[r²SCAN+rVV10 shifted to the HSE06 gap] K₄Nb₂S₁₁ (potassium niobium sulfide) (space group Pca2₁): static refractive index n(0) = 2.31, high-frequency dielectric constant = 5.34, 589 nm refractive index = 2.53, static electronic birefringence = 0.073, birefringence at 589 nm = 0.097, lowest photon energy with direct absorption coefficient α_dir ≥ 1 μm⁻¹ = 2.39 eV
[r²SCAN shifted to the HSE06 gap] YBeF5 (space group C2/c): static refractive index n(0) = 1.37, high-frequency dielectric constant = 1.88, 589 nm refractive index = 1.38, static electronic birefringence = 0.014, birefringence at 589 nm = 0.015, Abbe number = 100
[r²SCAN+rVV10 shifted to the HSE06 gap] C₁₂H₈CuN₂O₄ (space group Cc): static refractive index n(0) = 1.62, high-frequency dielectric constant = 2.64, 589 nm refractive index = 1.65, static electronic birefringence = 0.068, birefringence at 589 nm = 0.075, Abbe number = 33
[r²SCAN+rVV10 shifted to the HSE06 gap] K₂Tl₃GaBr₆ (potassium thallium gallium bromide) (space group C2/m): static refractive index n(0) = 2.03, high-frequency dielectric constant = 4.13, 589 nm refractive index = 2.13, static electronic birefringence = 0.017, birefringence at 589 nm = 0.018, Abbe number = 13
[r²SCAN+rVV10 shifted to the HSE06 gap] SbN₂F₅ (space group Immm): static refractive index n(0) = 1.42, high-frequency dielectric constant = 2.02, 589 nm refractive index = 1.43, static electronic birefringence = 0.101, birefringence at 589 nm = 0.105, Abbe number = 71
[r²SCAN shifted to the HSE06 gap] AlH3 (space group Fd-3m): static refractive index n(0) = 1.75, high-frequency dielectric constant = 3.07, 589 nm refractive index = 1.80, Abbe number = 25, lowest photon energy with direct absorption coefficient α_dir ≥ 1 μm⁻¹ = 5.39 eV, calculated absorption onset energy minus bandgap = 1.07 eV
[r²SCAN shifted to the HSE06 gap] Sm₃NS₃ (space group Pnma): static refractive index n(0) = 2.54, high-frequency dielectric constant = 6.43, 589 nm refractive index = 2.72, static electronic birefringence = 0.017, birefringence at 589 nm = 0.015, lowest photon energy with direct absorption coefficient α_dir ≥ 1 μm⁻¹ = 2.66 eV
[r²SCAN shifted to the HSE06 gap] Fr2NaAl3F12 (space group R-3m): static refractive index n(0) = 1.45, high-frequency dielectric constant = 2.11, 589 nm refractive index = 1.46, static electronic birefringence = 0.003, birefringence at 589 nm = 0.003, Abbe number = 110
[r²SCAN+rVV10 shifted to the HSE06 gap] C₁₀H₂₀Cl₂N₂O₂Si₂ (space group P2₁/c): static refractive index n(0) = 1.66, high-frequency dielectric constant = 2.74, 589 nm refractive index = 1.67, static electronic birefringence = 0.103, birefringence at 589 nm = 0.112, Abbe number = 49
[r²SCAN shifted to the HSE06 gap] KBiTe₂O₈ (space group C2/c): static refractive index n(0) = 2.03, high-frequency dielectric constant = 4.12, 589 nm refractive index = 2.10, static electronic birefringence = 0.068, birefringence at 589 nm = 0.083, Abbe number = 19
[r²SCAN+U shifted to the HSE06 gap] CrSnO₄ (chromium tin oxide) (space group P2₁/c): static refractive index n(0) = 2.59, high-frequency dielectric constant = 6.71, 589 nm refractive index = 2.85, static electronic birefringence = 0.349, birefringence at 589 nm = 0.145, lowest photon energy with direct absorption coefficient α_dir ≥ 1 μm⁻¹ = 1.71 eV
[r²SCAN+rVV10 shifted to the HSE06 gap] C7H6N2S3 (space group P21/c): static refractive index n(0) = 2.14, high-frequency dielectric constant = 4.57, 589 nm refractive index = 2.46, static electronic birefringence = 0.877, birefringence at 589 nm = 1.473, lowest photon energy with direct absorption coefficient α_dir ≥ 1 μm⁻¹ = 2.42 eV
[r²SCAN shifted to the HSE06 gap] CuInHfSe4 (space group Imma): static refractive index n(0) = 3.21, high-frequency dielectric constant = 10.3, 589 nm refractive index = 3.71, static electronic birefringence = 0.291, birefringence at 589 nm = 0.485, lowest photon energy with direct absorption coefficient α_dir ≥ 1 μm⁻¹ = 0.92 eV
[r²SCAN shifted to the HSE06 gap] EuSi2O2N2 (space group P1): static refractive index n(0) = 1.88, high-frequency dielectric constant = 3.52, 589 nm refractive index = 1.94, static electronic birefringence = 0.098, birefringence at 589 nm = 0.152, lowest photon energy with direct absorption coefficient α_dir ≥ 1 μm⁻¹ = 2.93 eV
[r²SCAN+rVV10 shifted to the HSE06 gap] C₃₄H₃₀O₈ (space group P1̄): static refractive index n(0) = 1.87, high-frequency dielectric constant = 3.50, 589 nm refractive index = 2.04, static electronic birefringence = 0.729, birefringence at 589 nm = 1.063, lowest photon energy with direct absorption coefficient α_dir ≥ 1 μm⁻¹ = 2.90 eV
[r²SCAN+U+rVV10 shifted to the HSE06 gap] MnScCl5 (space group C2/c): static refractive index n(0) = 1.80, high-frequency dielectric constant = 3.24, 589 nm refractive index = 1.84, static electronic birefringence = 0.030, birefringence at 589 nm = 0.032, Abbe number = 27
[r²SCAN shifted to the HSE06 gap] Ba₂PtSnO₆ (barium platinum tin oxide) (space group R3̄m): static refractive index n(0) = 2.17, high-frequency dielectric constant = 4.73, 589 nm refractive index = 2.26, static electronic birefringence = 0.123, birefringence at 589 nm = 0.152, Abbe number = 16
[r²SCAN shifted to the HSE06 gap] AlCm₃S₆ (space group Cmc2₁): static refractive index n(0) = 2.45, high-frequency dielectric constant = 5.98, 589 nm refractive index = 2.58, static electronic birefringence = 0.053, birefringence at 589 nm = 0.070, Abbe number = 14
[r²SCAN shifted to the HSE06 gap] Ca4AsS2Cl (space group I4/mmm): static refractive index n(0) = 2.27, high-frequency dielectric constant = 5.17, 589 nm refractive index = 2.48, static electronic birefringence = 0.027, birefringence at 589 nm = 0.105, lowest photon energy with direct absorption coefficient α_dir ≥ 1 μm⁻¹ = 2.29 eV
[r²SCAN shifted to the HSE06 gap] Nb₂FeNiSn₂ intermetallic (space group I4̄2d): static refractive index n(0) = 4.78, high-frequency dielectric constant = 22.8, 589 nm refractive index = 6.02, static electronic birefringence = 0.043, birefringence at 589 nm = 0.970, lowest photon energy with direct absorption coefficient α_dir ≥ 1 μm⁻¹ = 1.42 eV
[r²SCAN shifted to the HSE06 gap] ordered Ba₁.₅Sr₀.₅ZnWO₆ (space group R3m): static refractive index n(0) = 2.11, high-frequency dielectric constant = 4.47, 589 nm refractive index = 2.17, static electronic birefringence = 0.001, birefringence at 589 nm = 0.001, Abbe number = 29
[r²SCAN shifted to the HSE06 gap] SrNbAsO₆ (space group P312): static refractive index n(0) = 1.94, high-frequency dielectric constant = 3.75, 589 nm refractive index = 1.98, static electronic birefringence = 0.132, birefringence at 589 nm = 0.147, Abbe number = 31
[r²SCAN+rVV10 shifted to the HSE06 gap] Ag₂In₂GeSe₆ (space group Cc): static refractive index n(0) = 2.70, high-frequency dielectric constant = 7.31, 589 nm refractive index = 3.00, static electronic birefringence = 0.061, birefringence at 589 nm = 0.125, lowest photon energy with direct absorption coefficient α_dir ≥ 1 μm⁻¹ = 1.65 eV
[r²SCAN shifted to the HSE06 gap] CaGe(BO3)2 (space group R-3): static refractive index n(0) = 1.73, high-frequency dielectric constant = 2.98, 589 nm refractive index = 1.74, static electronic birefringence = 0.072, birefringence at 589 nm = 0.075, Abbe number = 68
[r²SCAN shifted to the HSE06 gap] SrCa2SbO6 (space group P1): static refractive index n(0) = 1.96, high-frequency dielectric constant = 3.84, 589 nm refractive index = 2.17, static electronic birefringence = 0.367, birefringence at 589 nm = 0.474, lowest photon energy with direct absorption coefficient α_dir ≥ 1 μm⁻¹ = 1.99 eV
[r²SCAN shifted to the HSE06 gap] Li₂CeBiS₄ (lithium cerium bismuth sulfide) (space group P2/m): static refractive index n(0) = 2.41, high-frequency dielectric constant = 5.83, 589 nm refractive index = 2.52, static electronic birefringence = 0.111, birefringence at 589 nm = 0.134, lowest photon energy with direct absorption coefficient α_dir ≥ 1 μm⁻¹ = 2.87 eV
[r²SCAN+rVV10 shifted to the HSE06 gap] Zn₂MnTe₃ (zinc manganese telluride) (space group P3m1): static refractive index n(0) = 2.67, high-frequency dielectric constant = 7.14, 589 nm refractive index = 2.95, static electronic birefringence = 0.025, birefringence at 589 nm = 0.044, lowest photon energy with direct absorption coefficient α_dir ≥ 1 μm⁻¹ = 2.48 eV
[r²SCAN+U shifted to the HSE06 gap] Bi₂FeTiO₆ (bismuth iron titanium oxide) (space group P1): static refractive index n(0) = 2.47, high-frequency dielectric constant = 6.08, 589 nm refractive index = 2.62, static electronic birefringence = 0.102, birefringence at 589 nm = 0.134, lowest photon energy with direct absorption coefficient α_dir ≥ 1 μm⁻¹ = 2.52 eV
[r²SCAN+rVV10 shifted to the HSE06 gap] Rb₃VS₄ (rubidium vanadium sulfide) (space group Pnma): static refractive index n(0) = 2.11, high-frequency dielectric constant = 4.47, 589 nm refractive index = 2.30, static electronic birefringence = 0.024, birefringence at 589 nm = 0.033, lowest photon energy with direct absorption coefficient α_dir ≥ 1 μm⁻¹ = 2.88 eV
[r²SCAN+rVV10 shifted to the HSE06 gap] RbYGeS4 (space group P21/m): static refractive index n(0) = 2.19, high-frequency dielectric constant = 4.78, 589 nm refractive index = 2.27, static electronic birefringence = 0.096, birefringence at 589 nm = 0.118, Abbe number = 18
[r²SCAN+rVV10 shifted to the HSE06 gap] C14H14B2CuN2O8S4 (space group P-1): static refractive index n(0) = 1.91, high-frequency dielectric constant = 3.66, 589 nm refractive index = 2.01, static electronic birefringence = 0.487, birefringence at 589 nm = 0.561, lowest photon energy with direct absorption coefficient α_dir ≥ 1 μm⁻¹ = 3.07 eV
[r²SCAN+rVV10 shifted to the HSE06 gap] C7H7BF3KO (space group Pca21): static refractive index n(0) = 1.61, high-frequency dielectric constant = 2.58, 589 nm refractive index = 1.64, static electronic birefringence = 0.105, birefringence at 589 nm = 0.118, Abbe number = 28